Relaxed structures from a DFT study of these cases:
- an O vacancy with added 2 H near the interface of monoclinic HfO2(001) on amorphous SiO2
- an O vacancy near the interface of monoclinic HfO2(001) on amorphous SiO2

They can include metastable forms and reference structures, such as a clean host or a free molecule. Learned potentials proposed many of the starting structures, and made any amorphous part.

A periodic cell (H2Hf50O177Si39, charge +3, net moment 1 μB), relaxed in HSE06:
268
Lattice="11.4649 0 0 0.1224 11.5557 0 0 0 26.6217" pbc="T T T"
O 0.536 4.095 0.039
O 10.503 1.846 0.093
O 2.898 8.66 0.079
O 7.952 8.859 0.095
O 3.459 11.34 0.107
O 1.212 6.752 0.222
O 6.136 4.162 0.303
O 2.791 2.312 0.508
O 9.642 5.308 0.53
O 0.607 9.32 0.5
O 7.465 0.282 0.604
Hf 5.705 11.414 0.61
O 5.49 7.024 0.737
Hf 3.578 6.796 0.885
Hf 10.012 9.03 0.941
Hf 0.791 2.252 1.194
Hf 7.746 4.514 1.22
Hf 9.134 0.809 1.375
Hf 4.706 3.203 1.36
Hf 2.41 10.109 1.535
Hf 0.131 5.602 1.554
Hf 6.827 8.033 1.651
O 1.203 0.333 1.79
O 8.304 2.711 1.811
O 3.607 4.932 1.761
O 5.833 9.76 1.881
O 10.639 7.374 2.011
O 5.463 1.479 2.372
O 10.129 10.716 2.401
O 0.902 3.796 2.531
O 7.746 6.192 2.459
O 3.28 8.37 2.565
O 10.825 1.766 2.735
O 8.617 8.693 2.717
O 6.302 4.05 2.819
O 3.826 10.969 2.836
O 1.642 6.283 2.85
O 3.512 2.86 3.21
O 10.319 5.13 3.228
O 8.136 0.572 3.266
O 1.23 9.745 3.26
O 5.883 7.605 3.477
Hf 0.215 0.01 3.625
Hf 7.136 2.302 3.639
Hf 2.614 4.636 3.66
Hf 9.501 6.982 3.675
Hf 4.831 9.363 3.734
Hf 3.966 1.08 4.009
Hf 10.851 3.37 4.122
Hf 6.313 5.716 4.133
Hf 1.763 7.952 4.097
Hf 8.668 10.326 4.063
O 1.932 0.788 4.444
O 8.848 3.04 4.517
O 4.317 5.404 4.482
O 6.654 10.059 4.464
O 11.223 7.578 4.582
O 5.854 1.336 5.042
O 1.287 3.652 5.101
O 8.211 5.938 5.118
O 10.535 10.564 5.058
O 3.625 8.27 5.158
O 11.142 1.478 5.349
O 6.591 3.807 5.38
O 2.056 6.094 5.43
O 8.95 8.396 5.381
O 4.389 10.724 5.414
O 3.585 2.099 5.888
O 1.358 9.021 5.922
O 8.279 11.344 5.914
O 10.486 4.402 5.956
O 5.955 6.64 6.03
Hf 1.589 1.765 6.255
Hf 8.48 4.064 6.306
Hf 3.929 6.385 6.327
Hf 10.853 8.649 6.313
Hf 6.302 10.996 6.268
Hf 9.905 0.43 6.686
Hf 5.307 2.796 6.667
Hf 7.717 7.339 6.737
Hf 3.09 9.676 6.733
Hf 0.753 5.09 6.75
O 6.742 9.145 7.101
O 2.175 11.492 7.111
O 8.962 2.243 7.16
O 4.364 4.581 7.166
O 11.286 6.883 7.252
O 6.174 1.099 7.669
O 1.627 3.396 7.722
O 10.855 10.302 7.67
O 8.572 5.665 7.778
O 3.98 7.978 7.758
O 0.091 1.302 7.965
O 7.007 3.639 7.986
O 2.415 5.955 8.058
O 9.314 8.212 8.079
O 4.795 10.52 8.073
O 8.756 0.058 8.531
O 4.213 2.469 8.506
O 1.972 9.31 8.522
O 11.127 4.729 8.625
O 6.641 7.004 8.65
Hf 5.69 8.758 8.836
Hf 7.888 1.868 8.858
Hf 3.29 4.26 8.943
Hf 1.065 11.125 8.868
Hf 10.213 6.519 9.041
Hf 4.633 0.699 9.227
Hf 0.133 2.919 9.341
Hf 7.088 5.187 9.399
Hf 2.45 7.576 9.419
Hf 9.354 9.843 9.355
O 2.717 0.182 9.766
O 7.277 9.552 9.848
O 9.62 2.433 9.867
O 5.09 4.881 9.886
O 0.494 7.148 9.942
O 11.211 10.146 10.213
O 6.481 0.748 10.302
O 2.006 3.172 10.314
O 8.919 5.386 10.437
O 4.429 7.916 10.367
O 7.31 3.241 10.51
O 0.461 1.002 10.559
O 2.852 5.64 10.649
O 9.628 7.915 10.806
O 4.274 1.65 11.06
O 11.238 3.88 11.247
O 2.119 8.842 11.162
O 8.964 10.945 11.182
Hf 2.282 1.303 11.49
O 6.694 6.146 11.536
Hf 9.214 3.589 11.566
Hf 7.076 10.584 11.592
Hf 4.722 5.831 11.668
Hf 0.089 8.24 11.741
Hf 6.102 2.22 11.806
Hf 3.908 9.32 11.829
Hf 10.766 11.537 11.86
Hf 1.527 4.622 12.03
Hf 8.488 6.875 12.341
O 2.973 11.084 12.369
O 4.995 3.877 12.521
O 7.452 8.77 12.525
O 1.466 6.863 12.577
O 11.027 9.844 12.726
O 9.621 1.661 12.801
O 2.528 2.92 12.839
O 7.19 0.713 12.883
O 7.608 3.098 13.022
O 4.033 7.675 12.972
O 5.418 10.556 12.997
O 9.331 4.974 13.062
H 2.448 10.775 13.139
O 0.704 0.699 13.18
O 10.507 7.047 13.19
O 3.274 5.386 13.312
H 7.166 8.731 13.447
O 4.766 1.628 13.567
Si 3.962 3.132 13.581
Si 2.711 6.883 13.602
Si 8.239 1.745 13.667
O 0.456 4.75 13.65
Si 10.584 5.557 13.964
Si 5.022 0.093 14.214
O 8.059 6.992 14.307
O 1.58 9.991 14.29
Si 0.756 11.432 14.575
O 2.324 7.535 15.02
O 3.863 11.142 15.004
O 3.829 3.476 15.096
O 10.722 11.108 15.089
O 6.135 0.245 15.346
O 8.171 1.702 15.272
O 10.374 5.337 15.537
Si 1.626 8.906 15.54
O 8.976 9.116 15.501
O 1.492 0.52 15.788
Si 8.248 7.666 15.763
O 11.549 8.736 15.929
Si 10.324 9.814 16.027
Si 6.86 1.389 16.245
Si 2.913 11.23 16.317
O 5.962 2.736 16.402
O 6.786 7.879 16.378
Si 4.588 3.609 16.517
O 4.769 5.194 16.716
O 2.48 9.695 16.667
O 9.059 6.897 16.943
Si 10.269 5.833 17.084
O 3.497 0.425 17.526
O 0.182 6.554 17.511
O 10.183 10.323 17.519
O 3.542 3.048 17.587
O 4.601 7.729 17.625
O 7.177 0.778 17.689
Si 6.112 8.319 17.777
Si 4.221 6.171 17.906
O 6.358 9.901 17.858
O 2.642 6.033 18.093
O 10.023 4.691 18.226
Si 3.107 1.742 18.418
O 1.533 1.686 18.704
Si 1.217 6.386 18.747
Si 7.028 11.087 18.733
O 6.697 7.671 19.148
Si 10.057 10.61 19.101
O 5.02 5.652 19.202
O 10.756 0.394 19.424
O 8.464 10.734 19.397
O 1.315 7.748 19.582
O 4.001 1.748 19.733
Si 10.738 4.389 19.694
O 0.674 5.2 19.691
Si 0.405 1.472 19.858
O 10.747 9.406 19.928
O 5.924 11.374 19.862
O 11.057 2.846 19.979
Si 6.178 6.414 20.027
O 7.415 5.438 20.309
Si 0.731 8.929 20.49
O 1.825 10.133 20.453
Si 4.832 0.78 20.716
O 9.826 4.869 20.936
O 1.191 1.001 21.21
O 5.481 6.808 21.442
O 5.874 1.686 21.534
Si 8.353 5.002 21.551
Si 2.204 11.236 21.593
O 3.806 11.546 21.572
O 5.259 4.181 21.966
O 0.56 8.472 22.038
O 7.781 3.581 22.142
Si 6.282 2.991 22.367
Si 5.051 5.688 22.529
O 8.31 6.175 22.691
O 1.718 10.602 23.024
O 3.555 5.803 23.062
Si 0.757 9.321 23.397
O 5.999 5.842 23.832
O 6.077 2.487 23.905
Si 7.398 6.595 23.975
O 10.79 9.794 23.961
O 7.141 8.162 24.239
O 10.157 0.695 24.318
O 1.709 4.7 24.347
O 11.254 2.985 24.403
Si 3.227 5.172 24.519
O 8.296 10.42 24.483
O 3.542 1.423 24.582
O 1.348 8.394 24.585
O 10.706 5.497 24.755
Si 9.824 10.766 24.783
Si 4.814 2.434 24.88
O 4.13 3.883 24.931
Si 0.337 4.363 25.044
Si 11.106 1.616 25.19
O 8.137 6.024 25.313
Si 7.296 9.41 25.26
O 1.139 1.092 25.694
O 3.469 6.223 25.669
O 5.961 10.191 25.691
Si 9.68 6.207 25.766
Si 2.778 1.105 25.972
O 10.151 7.708 26.021
Si 1.399 8.225 26.177
O 5.211 1.831 26.361
O 9.979 10.775 26.412

A periodic cell (H2Hf50O177Si39, charge +2), relaxed in HSE06:
268
Lattice="11.4649 0 0 0.1224 11.5557 0 0 0 26.6217" pbc="T T T"
O 0.533 4.088 0.042
O 10.497 1.84 0.095
O 2.887 8.653 0.081
O 7.947 8.848 0.099
O 3.456 11.332 0.106
O 1.2 6.744 0.219
O 6.137 4.157 0.304
O 2.785 2.304 0.509
O 9.638 5.3 0.531
O 0.598 9.312 0.503
O 7.461 0.276 0.601
Hf 5.7 11.41 0.626
O 5.475 7.023 0.742
Hf 3.564 6.79 0.903
Hf 10.004 9.022 0.951
Hf 0.785 2.243 1.202
Hf 7.744 4.505 1.229
Hf 9.128 0.801 1.383
Hf 4.707 3.198 1.367
Hf 2.405 10.102 1.542
Hf 0.127 5.595 1.564
Hf 6.819 8.021 1.66
O 1.194 0.323 1.784
O 8.301 2.701 1.811
O 3.604 4.921 1.759
O 5.837 9.755 1.886
O 10.631 7.365 2.01
O 5.459 1.466 2.364
O 10.123 10.706 2.398
O 0.899 3.787 2.533
O 7.739 6.183 2.46
O 3.276 8.363 2.567
O 10.818 1.758 2.732
O 8.612 8.683 2.72
O 6.297 4.038 2.82
O 1.646 6.277 2.844
O 3.827 10.962 2.827
O 3.52 2.858 3.214
O 10.316 5.125 3.228
O 8.13 0.564 3.268
O 1.231 9.74 3.266
O 5.878 7.597 3.479
Hf 0.209 0.006 3.632
Hf 7.134 2.296 3.652
Hf 2.611 4.629 3.671
Hf 9.494 6.976 3.687
Hf 4.828 9.358 3.742
Hf 3.962 1.071 4.014
Hf 10.847 3.363 4.13
Hf 6.309 5.708 4.146
Hf 1.76 7.943 4.109
Hf 8.66 10.317 4.075
O 1.926 0.795 4.424
O 8.844 3.038 4.514
O 4.313 5.401 4.48
O 6.648 10.043 4.472
O 11.218 7.571 4.577
O 5.851 1.332 5.036
O 1.285 3.648 5.097
O 8.208 5.936 5.12
O 10.531 10.56 5.05
O 3.626 8.266 5.161
O 11.137 1.472 5.339
O 6.593 3.803 5.379
O 2.055 6.086 5.426
O 8.945 8.39 5.384
O 4.384 10.723 5.403
O 3.582 2.082 5.887
O 1.356 8.994 5.927
O 8.271 11.33 5.915
O 10.484 4.394 5.955
O 5.95 6.631 6.033
Hf 1.583 1.756 6.258
Hf 8.477 4.062 6.319
Hf 3.922 6.378 6.343
Hf 10.848 8.636 6.325
Hf 6.291 10.98 6.287
Hf 9.899 0.424 6.688
Hf 5.305 2.789 6.671
Hf 3.088 9.669 6.741
Hf 0.754 5.079 6.763
Hf 7.705 7.341 6.757
O 8.956 2.236 7.149
O 6.731 9.137 7.12
O 2.142 11.468 7.064
O 4.362 4.574 7.153
O 11.286 6.87 7.249
O 6.177 1.091 7.66
O 1.63 3.381 7.711
O 10.85 10.292 7.654
O 8.562 5.662 7.78
O 3.985 7.968 7.77
O 0.086 1.298 7.948
O 7.007 3.635 7.987
O 4.797 10.517 8.046
O 2.419 5.947 8.056
O 9.321 8.2 8.075
O 8.761 0.053 8.523
O 4.232 2.474 8.493
O 1.987 9.312 8.526
O 11.127 4.716 8.62
O 6.631 7.012 8.658
Hf 7.892 1.866 8.866
Hf 5.667 8.761 8.882
Hf 1.065 11.128 8.862
Hf 3.296 4.255 8.957
Hf 10.22 6.508 9.053
Hf 4.64 0.703 9.233
Hf 0.155 2.904 9.352
Hf 7.082 5.19 9.413
Hf 2.46 7.573 9.446
Hf 9.357 9.837 9.354
O 2.705 0.247 9.674
O 7.299 9.521 9.841
O 9.624 2.422 9.862
O 5.087 4.895 9.885
O 0.497 7.129 9.94
O 11.21 10.149 10.191
O 6.516 0.758 10.285
O 2.009 3.209 10.299
O 8.924 5.382 10.437
O 4.421 7.89 10.409
O 0.469 0.996 10.544
O 7.318 3.249 10.509
O 2.851 5.646 10.647
H 5.115 10.251 10.596
O 9.641 7.894 10.803
O 4.305 1.688 11.028
O 11.237 3.872 11.241
O 2.081 8.829 11.15
O 8.961 10.938 11.168
Hf 2.318 1.21 11.525
O 6.699 6.142 11.534
Hf 9.224 3.579 11.564
Hf 7.07 10.579 11.574
Hf 4.71 5.875 11.666
Hf 6.112 2.219 11.803
Hf 0.103 8.219 11.755
Hf 10.774 11.531 11.838
Hf 3.818 9.396 11.916
Hf 1.547 4.588 12.021
Hf 8.498 6.866 12.34
O 3.113 11.141 12.291
O 5.01 3.864 12.521
O 7.497 8.765 12.509
O 1.464 6.837 12.592
O 11.006 9.827 12.703
O 9.643 1.656 12.793
O 2.537 2.887 12.829
O 7.214 0.707 12.868
O 7.627 3.09 13.024
O 3.997 7.677 13.023
O 5.508 10.501 13.035
O 0.741 0.603 13.117
O 9.34 4.961 13.062
O 10.513 7.031 13.206
O 3.281 5.356 13.289
H 7.175 8.744 13.418
O 4.767 1.585 13.565
Si 3.974 3.099 13.56
O 0.462 4.714 13.643
Si 2.706 6.842 13.624
Si 8.26 1.733 13.656
Si 10.6 5.533 13.959
Si 5.045 0.044 14.21
O 1.625 9.776 14.243
O 8.059 6.975 14.31
Si 0.864 11.247 14.453
O 3.957 10.984 15.032
O 10.822 11.009 15.04
O 3.856 3.459 15.076
O 2.302 7.374 15.089
O 6.16 0.252 15.338
O 8.202 1.693 15.266
O 10.392 5.31 15.537
Si 1.632 8.783 15.549
O 8.997 9.091 15.514
O 1.57 0.388 15.668
Si 8.261 7.646 15.761
O 11.553 8.648 15.965
Si 10.37 9.772 16.007
Si 6.887 1.381 16.233
Si 2.947 11.111 16.283
O 5.99 2.728 16.409
O 6.801 7.859 16.388
Si 4.598 3.571 16.501
O 4.768 5.153 16.734
O 2.485 9.593 16.666
O 9.064 6.864 16.944
Si 10.276 5.804 17.081
O 3.473 0.339 17.512
O 3.543 2.975 17.548
O 0.188 6.513 17.531
O 10.219 10.328 17.489
O 4.606 7.694 17.625
O 7.196 0.761 17.681
Si 6.111 8.301 17.772
Si 4.225 6.138 17.912
O 6.339 9.887 17.852
O 2.649 5.991 18.121
O 10.024 4.661 18.229
Si 3.097 1.672 18.375
O 1.522 1.645 18.675
Si 7.038 11.066 18.713
Si 1.222 6.349 18.762
Si 10.069 10.579 19.069
O 5.027 5.635 19.215
O 6.692 7.669 19.155
O 10.751 0.363 19.438
O 8.475 10.686 19.364
O 1.327 7.708 19.602
O 3.987 1.692 19.697
Si 10.735 4.358 19.694
O 0.672 5.168 19.711
Si 0.408 1.441 19.842
O 10.757 9.37 19.897
O 5.954 11.36 19.864
O 11.06 2.816 19.975
Si 6.178 6.41 20.032
O 7.418 5.438 20.314
O 1.829 10.105 20.448
Si 0.733 8.903 20.484
Si 4.833 0.756 20.695
O 9.821 4.832 20.94
O 1.206 0.979 21.193
O 5.48 6.805 21.448
O 5.851 1.69 21.513
Si 8.35 4.988 21.554
Si 2.212 11.213 21.581
O 3.817 11.515 21.561
O 5.244 4.181 21.967
O 0.547 8.464 22.037
O 7.764 3.571 22.141
Si 6.262 2.983 22.36
Si 5.046 5.687 22.535
O 8.312 6.162 22.695
O 1.723 10.586 23.015
O 3.552 5.809 23.073
Si 0.752 9.314 23.394
O 6.001 5.834 23.833
O 6.061 2.47 23.895
Si 7.399 6.588 23.977
O 10.788 9.796 23.954
O 7.138 8.154 24.241
O 10.147 0.692 24.322
O 1.706 4.692 24.349
O 11.25 2.979 24.407
Si 3.223 5.17 24.527
O 8.292 10.409 24.484
O 3.531 1.419 24.584
O 1.339 8.389 24.587
O 10.704 5.491 24.757
Si 9.819 10.759 24.786
Si 4.805 2.427 24.881
O 4.129 3.88 24.924
Si 0.335 4.356 25.049
Si 11.1 1.609 25.195
O 8.137 6.016 25.313
Si 7.29 9.403 25.269
O 1.133 1.081 25.691
O 3.461 6.216 25.681
O 5.957 10.185 25.697
Si 9.679 6.202 25.771
Si 2.77 1.097 25.976
O 10.145 7.705 26.018
Si 1.389 8.218 26.181
O 5.206 1.827 26.359
O 9.976 10.765 26.411

A periodic cell (H2Hf50O177Si39, charge +1, net moment 1 μB), relaxed in HSE06:
268
Lattice="11.4649 0 0 0.1224 11.5557 0 0 0 26.6217" pbc="T T T"
O 0.526 4.098 0.043
O 10.492 1.848 0.095
O 2.874 8.663 0.077
O 7.939 8.853 0.097
O 3.451 11.342 0.097
O 1.183 6.754 0.209
O 6.141 4.17 0.303
O 2.778 2.315 0.507
O 9.633 5.312 0.526
O 0.587 9.324 0.501
O 7.454 0.285 0.597
Hf 5.692 11.422 0.644
O 5.455 7.041 0.743
Hf 3.546 6.802 0.922
Hf 9.996 9.032 0.958
Hf 0.779 2.253 1.208
Hf 7.744 4.511 1.236
Hf 9.119 0.81 1.389
Hf 4.711 3.21 1.375
Hf 2.399 10.114 1.542
Hf 0.122 5.606 1.571
Hf 6.812 8.023 1.664
O 1.189 0.334 1.776
O 8.301 2.709 1.808
O 3.606 4.928 1.755
O 5.845 9.764 1.887
O 10.626 7.375 2.005
O 5.457 1.47 2.356
O 10.118 10.714 2.392
O 0.898 3.797 2.533
O 7.734 6.191 2.458
O 3.274 8.376 2.559
O 10.814 1.767 2.729
O 8.608 8.69 2.717
O 6.295 4.043 2.82
O 1.658 6.29 2.826
O 3.832 10.975 2.808
O 3.529 2.873 3.217
O 10.315 5.137 3.224
O 8.125 0.573 3.265
O 1.231 9.754 3.261
O 5.873 7.604 3.477
Hf 0.206 0.019 3.636
Hf 7.134 2.308 3.666
Hf 2.612 4.641 3.68
Hf 9.487 6.988 3.697
Hf 4.827 9.37 3.742
Hf 3.962 1.078 4.019
Hf 10.848 3.374 4.138
Hf 1.757 7.954 4.115
Hf 8.655 10.324 4.082
Hf 6.306 5.716 4.158
O 1.925 0.811 4.409
O 8.845 3.05 4.509
O 4.312 5.412 4.477
O 6.646 10.04 4.473
O 11.216 7.579 4.571
O 5.85 1.346 5.029
O 10.53 10.575 5.04
O 1.29 3.661 5.094
O 8.207 5.952 5.115
O 3.626 8.278 5.152
O 11.139 1.487 5.329
O 6.596 3.813 5.378
O 2.055 6.099 5.414
O 8.945 8.405 5.379
O 4.382 10.739 5.379
O 3.582 2.081 5.89
O 1.354 8.997 5.918
O 8.267 11.337 5.907
O 10.486 4.404 5.951
O 5.947 6.638 6.035
Hf 1.581 1.764 6.263
Hf 8.476 4.075 6.327
Hf 10.847 8.641 6.332
Hf 6.285 10.976 6.299
Hf 3.918 6.391 6.358
Hf 9.893 0.438 6.687
Hf 5.305 2.796 6.682
Hf 3.094 9.678 6.739
Hf 0.76 5.089 6.773
Hf 7.693 7.368 6.775
O 2.131 11.473 7.037
O 8.952 2.249 7.14
O 4.364 4.579 7.141
O 6.731 9.152 7.136
O 11.295 6.879 7.245
O 10.851 10.304 7.64
O 6.182 1.093 7.652
O 1.634 3.382 7.705
O 8.556 5.674 7.774
O 3.988 7.987 7.758
O 0.082 1.31 7.935
O 7.01 3.644 7.982
O 2.427 5.945 8.04
O 4.797 10.529 7.998
O 9.333 8.208 8.06
O 8.771 0.072 8.498
O 4.258 2.489 8.506
O 1.984 9.331 8.503
O 11.128 4.72 8.613
O 6.639 7.037 8.667
Hf 7.885 1.869 8.874
Hf 1.066 11.138 8.855
Hf 3.303 4.258 8.961
Hf 5.656 8.785 8.951
Hf 10.22 6.521 9.062
Hf 4.645 0.684 9.233
Hf 9.362 9.857 9.35
Hf 0.154 2.907 9.352
Hf 7.086 5.206 9.405
Hf 2.465 7.599 9.448
O 2.683 0.311 9.628
O 7.336 9.536 9.809
O 9.618 2.433 9.854
O 5.097 4.918 9.866
O 0.506 7.112 9.934
O 11.232 10.137 10.183
O 6.53 0.765 10.277
O 2.003 3.211 10.29
O 8.92 5.381 10.424
O 4.397 7.787 10.366
H 5.018 10.329 10.439
O 0.454 0.998 10.537
O 7.31 3.262 10.508
O 2.842 5.623 10.641
O 9.668 7.88 10.772
O 4.303 1.673 11.032
O 2.115 8.807 11.126
O 8.961 10.97 11.116
O 11.232 3.872 11.236
Hf 2.317 1.2 11.521
O 6.706 6.222 11.534
Hf 9.213 3.586 11.558
Hf 4.708 5.92 11.638
Hf 7.04 10.502 11.593
Hf 0.137 8.24 11.727
Hf 6.108 2.2 11.793
Hf 10.753 11.529 11.816
Hf 3.941 9.411 11.887
Hf 1.543 4.588 12.006
O 3.09 11.124 12.251
Hf 8.495 6.898 12.357
O 5.021 3.883 12.485
O 1.463 6.837 12.584
O 7.88 8.922 12.676
O 10.999 9.832 12.694
O 9.638 1.655 12.79
O 2.537 2.897 12.821
O 7.202 0.69 12.877
O 7.625 3.086 13.019
O 9.348 4.979 13.04
O 4.012 7.66 12.994
O 5.466 10.55 13.04
O 0.713 0.618 13.127
O 10.516 7.055 13.217
O 3.279 5.352 13.28
Si 3.977 3.155 13.532
O 4.769 1.631 13.566
Si 8.249 1.722 13.641
O 0.462 4.724 13.64
Si 2.715 6.849 13.6
H 8.128 9.132 13.591
Si 10.603 5.549 13.943
Si 5.015 0.093 14.209
O 1.596 9.795 14.247
O 8.043 6.881 14.332
Si 0.82 11.253 14.448
O 10.775 10.994 15.039
O 3.905 11.066 15.024
O 3.877 3.503 15.057
O 2.31 7.391 15.067
O 8.192 1.688 15.258
O 6.121 0.271 15.358
O 8.974 9.042 15.423
O 10.381 5.311 15.525
Si 1.622 8.788 15.531
O 1.496 0.386 15.697
Si 8.232 7.598 15.75
O 11.542 8.635 15.959
Si 10.336 9.733 15.971
Si 6.88 1.397 16.224
Si 2.9 11.131 16.277
O 6 2.755 16.415
O 6.793 7.849 16.407
Si 4.605 3.595 16.484
O 4.773 5.174 16.748
O 2.475 9.598 16.654
O 9.061 6.871 16.951
Si 10.265 5.798 17.065
O 3.421 0.345 17.523
O 3.543 2.988 17.519
O 0.178 6.497 17.527
O 10.111 10.24 17.464
O 4.594 7.711 17.642
O 7.191 0.779 17.678
Si 6.103 8.312 17.779
Si 4.216 6.153 17.919
O 6.342 9.897 17.852
O 2.641 5.997 18.129
O 10.001 4.655 18.214
Si 3.078 1.701 18.356
O 1.503 1.718 18.66
Si 7.027 11.088 18.707
Si 1.204 6.329 18.761
Si 10.041 10.566 19.036
O 5.008 5.654 19.231
O 6.679 7.688 19.17
O 10.763 0.346 19.326
O 8.459 10.718 19.38
O 1.284 7.681 19.616
O 3.964 1.722 19.684
Si 10.707 4.345 19.678
O 0.659 5.13 19.693
Si 0.379 1.442 19.796
O 5.931 11.385 19.848
O 10.735 9.378 19.89
O 10.994 2.793 19.963
Si 6.163 6.428 20.042
O 7.401 5.45 20.313
O 1.816 10.084 20.433
Si 0.705 8.895 20.48
Si 4.806 0.779 20.677
O 9.804 4.837 20.927
O 1.162 0.96 21.148
O 5.819 1.707 21.508
Si 8.335 4.997 21.549
O 5.473 6.823 21.461
O 3.786 11.53 21.531
Si 2.185 11.209 21.553
O 5.23 4.199 21.971
O 0.518 8.47 22.036
O 7.747 3.579 22.132
Si 6.243 2.996 22.358
Si 5.037 5.704 22.546
O 8.302 6.172 22.688
O 1.701 10.594 22.993
O 3.544 5.831 23.084
Si 0.731 9.325 23.39
O 5.998 5.845 23.838
O 6.051 2.479 23.89
O 10.768 9.812 23.944
Si 7.396 6.604 23.977
O 7.13 8.17 24.238
O 10.137 0.705 24.322
O 1.701 4.696 24.348
O 11.242 2.989 24.408
Si 3.214 5.184 24.538
O 8.278 10.422 24.484
O 3.524 1.436 24.583
O 1.325 8.409 24.583
O 10.701 5.503 24.754
Si 9.805 10.773 24.788
Si 4.799 2.44 24.885
O 4.129 3.896 24.917
Si 0.329 4.366 25.053
Si 11.094 1.619 25.198
O 8.138 6.031 25.304
Si 7.278 9.416 25.275
O 1.128 1.087 25.679
O 3.447 6.227 25.691
O 5.946 10.197 25.702
Si 9.678 6.217 25.771
Si 2.764 1.108 25.976
O 10.14 7.721 26.011
Si 1.376 8.231 26.18
O 5.202 1.842 26.359
O 9.968 10.774 26.408
